Simulation summary

Compound	Space group	System	Method	Remark	Result
F- and NH-terminated amorphous Si<sub>3</sub>N<sub>4</sub> (4.3 and 4.3 per nm², respectively)	-	N atom (bonded to 2 C and Hf; one of 3 alike) of intact adsorbed Hf(NMe2)4, at a coverage of 0.86/nm²	r2SCAN ΔSCF on r2SCAN+rVV10 geometries	not checked against measurements; one small patch, and a learned potential made the glass; the surface is metastable, as it has a lower form	core-level N 1s binding-energy shift (relative to N bonded to 2 C and Hf in gaseous Hf(NMe2)4) -0.10 eV; initial-state part of the N 1s shift (relative to N bonded to 2 C and Hf in gaseous Hf(NMe2)4) 0.79 eV; final-state (screening) part of the N 1s shift (relative to N bonded to 2 C and Hf in gaseous Hf(NMe2)4) -0.89 eV
disilicon dinitride oxide	Cmc2<sub>1</sub>	vanadium atom occupying a silicon lattice site, charge +1, atom: N with 2 Si at 1.76 Å and 1 V at 1.77 Å, 1.8 Å from the defect	PBEsol ΔSCF on r2SCAN geometries	such values missed their lab check	core-level N 1s binding-energy shift (relative to the perfect crystal) 0.80 eV